DFT results

the reaction Ir(C2H4)2(acac)* → Ir(C2H4)(acac)* + C2H4* on Ir(211) precovered with 4.4 Al per nm², 1.82 nm² cell, acac: acetylacetonate / rev-vdW-DF2 (remark: this method missed its lab check on clean surfaces' barriers; DFT didn't follow the whole path) / apparent activation energy relative to the gas-phase reactant: -2.95 eV
the reaction SiH3Cl* → SiH2Cl* + H* on Si-terminated tetragonal MoSi2(112) precovered with 14.5 F per nm², 1.24 nm² cell / optB88-vdW//rev-vdW-DF2 (remark: the same calculation in rev-vdW-DF2 missed its lab check on clean surfaces' barriers; the layer has a lower arrangement that the search missed; the surface itself rearranges; the layer rearranges into a higher form than its reference, and a lower one may exist; may include a further rebuilding of the surface) / apparent activation energy relative to the gas-phase reactant: 0.98 eV
loss of one Cl atom from adsorbed MoOCl$_4$ to the Mo(110) surface, leaving MoOCl$_3$* and Cl*, at a chlorine precoverage of 8.0 atoms per nm², supercell area of 1.12 nm² / optB88-vdW//rev-vdW-DF2 (remark: the same calculation in rev-vdW-DF2 missed its lab check on clean surfaces' barriers; the layer rearranges into a higher form than its reference, and a lower one may exist; any barrier to entering the layer is left out; only an estimate, as no saddle converged) / apparent activation energy relative to the gas-phase reactant: -1.16 eV
decomposition of surface-bound N$_2$H$_4$ to surface-bound NH$_2$NH and H on Rh(111) with 4.0 coadsorbed Cl atoms per nm², supercell area of 1.01 nm² / rev-vdW-DF2 (remark: this method missed its lab check on clean surfaces' barriers; any barrier to entering the layer is left out) / apparent activation energy relative to the gas-phase reactant: -0.59 eV
reaction HCOOH* → HCO* + OH* on Ru(0001) precovered with 1.9 (Cp) per nm², supercell area of 1.59 nm² / rev-vdW-DF2 (remark: this method missed its lab check on clean surfaces' barriers; any barrier to entering the layer is left out; a reactant or product has no intact minimum) / apparent activation energy relative to the gas-phase reactant: -0.71 eV
reaction Ni(CO)4* → Ni(CO)3* + CO* on Al/Ni-terminated NiAl(110) precovered with 3.2 CH3 per nm², supercell area of 0.94 nm² / optB88-vdW//rev-vdW-DF2 (remark: the same calculation in rev-vdW-DF2 missed its lab check on clean surfaces' barriers) / apparent activation energy relative to the gas-phase reactant: -1.74 eV
elementary step CH$_3$NCH$_2$* + * → CH$_2$NCH$_2$* + H* on tetragonal WSi$_2$(112) with Si termination / RPBE//rev-vdW-DF2 / apparent activation energy relative to the gas-phase reactant: -0.26 eV
the reaction TiBr4* → TiBr3* + Br* on Si-terminated C54-TiSi2(111) precovered with 17.6 Ti per nm², 1.36 nm² cell / rev-vdW-DF2 (remark: this method missed its lab check on clean surfaces' barriers) / apparent activation energy relative to the gas-phase reactant: -5.86 eV
the reaction AlH3(N(CH3)3)* → AlH3* + N(CH3)3* on Al-terminated θ-CuAl2(001) precovered with 2.2 acac per nm², 1.83 nm² cell, acac: acetylacetonate / rev-vdW-DF2 (remark: this method missed its lab check on clean surfaces' barriers; the layer has a lower arrangement that the search missed; the surface itself rearranges; the layer rearranges into a higher form than its reference, and a lower one may exist; only an estimate, as no saddle converged) / apparent activation energy relative to the gas-phase reactant: -0.35 eV
the reaction Ru(acac)3* → Ru(CH3C(O)CC(CH3)O)(acac)2* + H* on Al-terminated RuAl(100) precovered with 1.2 acac per nm², 1.61 nm² cell, acac: acetylacetonate / rev-vdW-DF2 (remark: this method missed its lab check on clean surfaces' barriers; the barrier may be too high, as the path starts above the reactants' lowest state; any barrier to entering the layer is left out) / apparent activation energy relative to the gas-phase reactant: -1.51 eV
SiCl$_3$OC(CH$_3$)(CHC(CH$_3$)(O))* → acac* + SiCl$_3$* on Ni/Si-terminated NiSi(111), acac: acetylacetonate / optB88-vdW//rev-vdW-DF2 (remark: the same calculation in rev-vdW-DF2 missed its lab check; only an estimate, as no saddle converged) / apparent activation energy relative to the gas-phase reactant: -1.11 eV
conversion of the ring species cyclo[CH$_2$CH$_2$CH$_2$CH$_2$CHCH]* to cyclo[CH$_2$CH$_2$CH$_2$CHCHCH]* with release of H* onto Co(0001) / RPBE//rev-vdW-DF2 / apparent activation energy relative to the gas-phase reactant: 0.88 eV
dissociation step *Si$_3$H$_8$ → *SiH$_3$SiH$_2$ + *SiH$_3$ on the (100) facet of CoSi terminated by both Co and Si / r²SCAN+rVV10//rev-vdW-DF2 (remark: the same calculation in rev-vdW-DF2 missed its lab check; it probably has a faster way to split; the slab's lower magnetic state isn't used) / apparent activation energy relative to the gas-phase reactant: -3.52 eV
the reaction Al(Me-amd)(CH3)2* → Al(CH3)2* + Me-amd* on Al/Co-terminated CoAl(110), Me-amd: N,N'-dimethylacetamidinate / rev-vdW-DF2 (remark: this method missed its lab check; the barrier may be far too high, as the path may not begin at the reactant's lowest pose) / apparent activation energy relative to the gas-phase reactant: -1.51 eV
surface reaction SiClF$_3$* → SiF$_3$* + Cl* on the Si-terminated PtSi(011) surface (axes b < a < c) / RPBE//rev-vdW-DF2 / apparent activation energy relative to the gas-phase reactant: 0.93 eV
surface reaction AlH(CH$_3$)$_2$(ads) → Al(CH$_3$)$_2$(ads) + H(ads) on Al$_3$Sc(111) (Al/Sc termination, Al precoverage 16.4 nm⁻²), supercell area of 1.16 nm² / rev-vdW-DF2 (remark: this method missed its lab check on clean surfaces' barriers; the barrier may be too high, as the path starts above the reactants' lowest state; counts from the reactant's rearranged layer) / apparent activation energy relative to the gas-phase reactant: -1.08 eV